Computed values

When CsTlSe2 (space group I4/mcm) is calculated with r2SCAN, the harmonic mean of the directional hole effective masses is 0.660 m_e, the Voigt–Reuss–Hill shear modulus is 10.56 GPa, the polycrystalline Young's modulus (Hill) is 26.80 GPa, the elastic stiffness c11 is 32.85 GPa, the elastic stiffness c12 is 9.53 GPa and the elastic stiffness c13 is 7.57 GPa.

When an ultrathin sheet of H2 Li1 N1 (space group C2/c) (N = 2 layers) is calculated with optB88-vdW, the harmonic mean of the directional hole effective masses is 1.083 m_e.

When ordered FeSi0.75Ge1.25 (space group C2) is calculated with r2SCAN, the harmonic mean of the directional hole effective masses is 0.250 m_e, the Voigt–Reuss–Hill shear modulus is 74.13 GPa, the polycrystalline Young's modulus (Hill) is 187.9 GPa, the enthalpy of mixing ΔH_mix from the P42/mnm end members FeGe2 and FeSi2 is 15.50 meV per atom, the ν (Hill average) is 0.268 and the longitudinal acoustic velocity (polycrystalline average) is 6.288 km s⁻¹.

We ran r2SCAN on MgZn2P2 (space group P-3m1) and found that its harmonic mean of the directional hole effective masses is 0.316 m_e.

We ran mBEEF on GaBSi4P2 (space group I-4) and found that its harmonic mean of the directional hole effective masses is 0.258 m_e.

When a sheet of GaSe2 (space group P-1) (2 layers) is calculated with rVV10, the harmonic mean of the directional hole effective masses is 1.830 m_e.

When an ultrathin sheet of H2 S2 Se1 Th2 (space group R-3m) (1-layer) is calculated with r²SCAN+D3(BJ), the harmonic mean of the directional hole effective masses is 0.976 m_e.

We ran PBEsol on F1 H1 Hg1 O1 (space group Pmn21) (remark: doubtful: the gap is so narrow that the bands may be inverted) and found that its harmonic mean of the directional hole effective masses is 1.308 m_e.